DFT results

| Compound | Space group | Case | Method | Remark | Result |
|---|---|---|---|---|---|
| Sn3Te4 | R-3m | - | optB86b-vdW | - | electronic density of states near the Fermi level (within about 0.4 eV) 0.510 states/eV per atom |
| NbNi2Al5 | C2/m | Co substituting for Ni, 1 in 8 | BEEF-vdW | - | electronic density of states near the Fermi level (within about 0.4 eV) 0.336 states/eV per atom |
| RuMoTaTi | F-43m | Sc replacing Ta, sublattice concentration 1/8 | GGA-PBEsol | - | electronic density of states near the Fermi level (within about 0.4 eV) 0.739 states/eV per atom |
| In9Au16Pd2 | Cm | well-separated dopants | HSE | - | electronic density of states near the Fermi level (within about 0.4 eV) 0.281 states/eV per atom |
| Sn2TiWS8 | C2/m | neutral S vacancy defect (next to 2 Sn and 1 Ti), periodic cell with 24 atoms | r2SCAN+SOC | - | electronic density of states near the Fermi level (within about 0.4 eV) 0.321 states/eV per atom |
| Ta3CrSe8 | P-6m2 | - | TASK | not the ground state; doubtful: the cells may be in different spin or electronic states, so their differences needn't come from the stated change | electronic density of states near the Fermi level (within about 0.4 eV) 0.226 states/eV per atom; spin polarisation near the Fermi level 42.22 % |
| AlIrV6 | Pm-3 | Ru replacing Ir, sublattice concentration 1/4 | r²SCAN | - | electronic density of states near the Fermi level (within about 0.4 eV) 0.859 states/eV per atom |
| HfTiC2 | P4/nmm | - | r²SCAN | - | electronic density of states near the Fermi level (within about 0.4 eV) 0.134 states/eV per atom |
| AlCuNi2 | I-4m2 | Au replacing Ni (site 1 of 2), sublattice concentration 1/16 | r²SCAN | - | electronic density of states near the Fermi level (within about 0.4 eV) 0.631 states/eV per atom |
| WK3S4 | I-43m | - | GGA-PBEsol | - | electronic density of states near the Fermi level (within about 0.4 eV) 0.528 states/eV per atom |
| CsCl-type CoSi | Pm-3m | Au replacing Co, sublattice concentration 1/16 | N12 | - | electronic density of states near the Fermi level (within about 0.4 eV) 0.769 states/eV per atom; spin polarisation near the Fermi level -22.22 %; net spin magnetic moment per cell 5.061 μB; highest spin magnetic moment among all atomic sites 0.515 μB |
| PdTiP | Pnma | - | MS-B86bl | - | electronic density of states near the Fermi level (within about 0.4 eV) 0.682 states/eV per atom |
| InAg3Sc3Se8 | R-3m | neutral antisite In on the Sc sublattice, periodic cell with 30 atoms | GGA-PBEsol | - | electronic density of states near the Fermi level (within about 0.4 eV) 0.400 states/eV per atom |
| SnGa3Au4Ba2 | P-4m2 | - | HISS | - | electronic density of states near the Fermi level (within about 0.4 eV) 0.384 states/eV per atom |
| GaPt3Sc4 | R-3m | - | r²SCAN | - | electronic density of states near the Fermi level (within about 0.4 eV) 0.564 states/eV per atom |
| L12 Ir3V | - | Nb replacing vanadium, sublattice concentration 1/8 | HSE | - | electronic density of states near the Fermi level (within about 0.4 eV) 0.341 states/eV per atom |
| Au4Ti | I4/m | Hf replacing Au, 4.17% Hf-doped | r2SCAN+SOC | - | electronic density of states near the Fermi level (within about 0.4 eV) 0.614 states/eV per atom |
| Mn2Ge | I4/mmm | Fe replacing Mn (12-fold site), 25% Fe-doped | GGA-PBEsol | - | electronic density of states near the Fermi level (within about 0.4 eV) 0.802 states/eV per atom; spin polarisation near the Fermi level 1.92 %; net spin magnetic moment per cell 8.839 μB; highest spin magnetic moment among all atomic sites 2.546 μB |
| Fe7InN2 | Fm-3m | - | r²SCAN | - | electronic density of states near the Fermi level (within about 0.4 eV) 0.663 states/eV per atom; spin polarisation near the Fermi level -75.04 %; polycrystalline shear modulus in the Voigt-Reuss-Hill approximation 79.93 GPa; aggregate Young's modulus Y (VRH) 210.5 GPa; C11 321.1 GPa; C12 126.8 GPa |
| Al5CuNi6 | Immm | Fe replacing Ni (next to 6 Al, 2 Cu and 6 Ni), 16.7% Fe-doped | TM | - | electronic density of states near the Fermi level (within about 0.4 eV) 0.530 states/eV per atom; spin polarisation near the Fermi level 0.29 % |
| Cr2Y2C3 | C2/m | B replacing C (3-fold site), sublattice concentration 1/12 | r2SCAN+rVV10 | - | electronic density of states near the Fermi level (within about 0.4 eV) 0.572 states/eV per atom |
| ordered Hf0.75Ti0.25N | Cmmm | neutral Ti vacancy defect, periodic cell with 32 atoms | mBEEF | - | electronic density of states near the Fermi level (within about 0.4 eV) 0.296 states/eV per atom |
| CuThAsO | P4/nmm | - | r²SCAN | - | electronic density of states near the Fermi level (within about 0.4 eV) 0.044 states/eV per atom |
| Ni2CaBaSi2 | P4mm | Cu replacing Ni, sublattice concentration 1/8 | HSE | - | electronic density of states near the Fermi level (within about 0.4 eV) 0.531 states/eV per atom |
| ScYCSe | P-3m1 | As replacing C (next to 6 Sc), sublattice concentration 1/8 | GGA-PBEsol | - | electronic density of states near the Fermi level (within about 0.4 eV) 0.178 states/eV per atom |
| SnCd3S2Te2 | Pmm2 | - | vdW-DF-C09 | - | electronic density of states near the Fermi level (within about 0.4 eV) 0.176 states/eV per atom |
| V2Nb2CN3 | P3m1 | neutral N self-interstitial, periodic cell with 32 atoms | GGA-PBEsol | - | electronic density of states near the Fermi level (within about 0.4 eV) 0.385 states/eV per atom |
| AuNb2Ta3 | P4/mmm | neutral antisite Nb on the Au sublattice, periodic cell with 24 atoms | r²SCAN | - | electronic density of states near the Fermi level (within about 0.4 eV) 0.881 states/eV per atom |
| BiSc4Se3 | Pmmm | - | optPBE-vdW | - | electronic density of states near the Fermi level (within about 0.4 eV) 0.628 states/eV per atom |
| ScTe | P63/mmc | In replacing Sc, sublattice concentration 1/16 | HSE | - | electronic density of states near the Fermi level (within about 0.4 eV) 0.438 states/eV per atom |
| Zr3N2 | Immm | neutral N vacancy, 35-atom cell | r2SCAN+SOC | - | electronic density of states near the Fermi level (within about 0.4 eV) 0.445 states/eV per atom |
| VMoSe2Te2 | P3m1 | Ta replacing vanadium, sublattice concentration 1/4 | rVV10 | - | electronic density of states near the Fermi level (within about 0.4 eV) 0.285 states/eV per atom; spin polarisation near the Fermi level -22.55 %; net spin magnetic moment per cell 3.461 μB; highest spin magnetic moment among all atomic sites 1.014 μB |